V₂LiOF₇ (space group C2/m, No. 12) by r2SCAN+U+rVV10 => density 3.70 g/cm³, energy above competing phases 126 meV/atom
TaRuAgO₅ (space group P2₁/c, No. 14) by DFT-r2SCAN => density 8.18 g/cm³, energy above competing phases 41 meV/atom, cohesive energy 5.72 eV/atom, states at Fermi level 0.07 per eV per atom
Ba2PdMoTe4 (space group P1) by DFT-r2SCAN => density 5.94 g/cm³, energy above competing phases 63 meV/atom, cohesive energy 4.03 eV/atom, states at Fermi level 0.09 per eV per atom
Ba₂Sb (space group P2₁/c, No. 14) by r2SCAN+rVV10 => density 4.55 g/cm³, cohesive energy 3.49 eV/atom [measured: Ba2Sb (La2Sb type, I4/mmm): density 5.23 g/cm³ (X-ray diffraction)]
TiGaN (space group Cmcm, No. 63) by DFT-r2SCAN => density 5.76 g/cm³, energy above competing phases 66 meV/atom, cohesive energy 5.33 eV/atom, states at Fermi level 0.34 per eV per atom
ZnGeSb₂ (space group Pna2₁, No. 33) by r2SCAN+rVV10 => density 5.64 g/cm³, energy above competing phases 28 meV/atom, cohesive energy 2.83 eV/atom
AuMgYO₃ (space group Cm, No. 8) by DFT-r2SCAN => density 7.27 g/cm³, energy above competing phases 124 meV/atom, cohesive energy 5.50 eV/atom
Mo₂O₂BrCl₅ (space group P2₁, No. 4) by r2SCAN+U+rVV10 => density 3.50 g/cm³, energy above competing phases 20 meV/atom
FeAgF₅ (space group C2/c, No. 15) by r2SCAN+U => density 4.33 g/cm³, energy above competing phases 19 meV/atom
Sc₄BN₅ (space group P2₁, No. 4) by DFT-r2SCAN => density 4.01 g/cm³, energy above competing phases 40 meV/atom, cohesive energy 6.60 eV/atom
palladium(II) selenite (space group P2₁/m, No. 11) by vdW-DF-cx => density 5.17 g/cm³, energy above competing phases 4 meV/atom
PtNi₃Fe₄Si₁₆ (space group P4/mmm, No. 123) by DFT-PBEsol => density 5.53 g/cm³, energy above competing phases 33 meV/atom, states at Fermi level 0.35 per eV per atom
Cr₂AgNa₂O₈ (space group C2/m, No. 12) by r2SCAN+U => density 3.76 g/cm³, energy above competing phases 12 meV/atom
barium diiodide (space group P3̄m1, No. 164) by DFT-r2SCAN => density 3.95 g/cm³, cohesive energy 3.55 eV/atom [measured: BaI2 (Pnma): density 5.15 g/cm³ (printed as specific gravity), cohesive energy 237 kcal/mol]
FeAsO4 (space group I41md) by r2SCAN+U => density 5.47 g/cm³, energy above competing phases 61 meV/atom [measured: FeAsO4 (monoclinic, P21/c): density 4.32 g/cm³ (single crystal, specific gravity)]
Be₃Cr₃C (space group Fd3̄m, No. 227) by DFT-PBEsol => density 5.15 g/cm³, energy above competing phases 0 meV/atom, states at Fermi level 0.31 per eV per atom
Sn₂Mo₃Ti (space group P3̄m1, No. 164) by DFT-r2SCAN => density 9.19 g/cm³, energy above competing phases 265 meV/atom, cohesive energy 4.55 eV/atom, states at Fermi level 0.86 per eV per atom
Tl4TiO4 (space group C2/m) by DFT-r2SCAN => density 6.84 g/cm³, energy above competing phases 22 meV/atom, cohesive energy 4.29 eV/atom
BiSb₂S₅ (space group C2, No. 5) by r2SCAN+rVV10 => density 5.06 g/cm³, energy above competing phases 15 meV/atom, cohesive energy 3.27 eV/atom
Sc3B (space group Pnma) by DFT-r2SCAN => density 3.18 g/cm³, energy above competing phases 123 meV/atom, cohesive energy 4.78 eV/atom, states at Fermi level 0.33 per eV per atom
Ta₇B₂ (space group Pmc2₁, No. 26) by DFT-r2SCAN => density 15.82 g/cm³, energy above competing phases 33 meV/atom, cohesive energy 7.95 eV/atom, states at Fermi level 0.72 per eV per atom
Zn₂MgSe₃ (space group Cmc2₁, No. 36) by DFT-r2SCAN => density 4.54 g/cm³, energy above competing phases 12 meV/atom, cohesive energy 3.09 eV/atom
Ni₂La₂Se₅ (space group P4₂/m, No. 84) by r2SCAN+rVV10 => density 6.06 g/cm³, energy above competing phases 140 meV/atom, cohesive energy 4.86 eV/atom
Sr4CoFeN4 (space group Amm2) by DFT-r2SCAN => density 4.85 g/cm³, energy above competing phases 85 meV/atom, cohesive energy 4.23 eV/atom
Sc₅Ge₂ (space group Pmc2₁, No. 26) by DFT-r2SCAN => density 4.02 g/cm³, energy above competing phases 68 meV/atom, cohesive energy 4.62 eV/atom, states at Fermi level 0.59 per eV per atom
Al₃Zn₅Cu₂Ni₈Ta₂ (space group P4mm, No. 99) by DFT-r2SCAN => density 9.14 g/cm³, energy above competing phases 21 meV/atom, cohesive energy 4.30 eV/atom, states at Fermi level 0.42 per eV per atom
Zn₅N₃ (space group P6₃/mmc, No. 194) by DFT-r2SCAN => density 5.80 g/cm³, energy above competing phases 136 meV/atom, cohesive energy 2.61 eV/atom, states at Fermi level 0.29 per eV per atom
TcNb₂ (space group I4/mmm, No. 139) by DFT-r2SCAN => density 9.40 g/cm³, cohesive energy 6.67 eV/atom, states at Fermi level 0.423 per eV per atom
YIF₈ (space group P2₁, No. 4), spin polarisation off by r2SCAN+rVV10 => density 4.07 g/cm³, cohesive energy 4.09 eV/atom
VNi₃O₅ (space group R3̄m, No. 166) by r2SCAN+U => density 5.67 g/cm³, energy above competing phases 24 meV/atom
K2BC3N3 (space group Fdd2) by DFT-r2SCAN => density 1.74 g/cm³, energy above competing phases 344 meV/atom, cohesive energy 5.31 eV/atom [measured: K2BC3N3 (orthorhombic): density 1.749 g/cm³ (150 K, calculated from X-ray cell)]
Ni2In-type GaNiMn by DFT-r2SCAN => density 7.83 g/cm³, energy above competing phases -29 meV/atom, cohesive energy 3.94 eV/atom, states at Fermi level 0.39 per eV per atom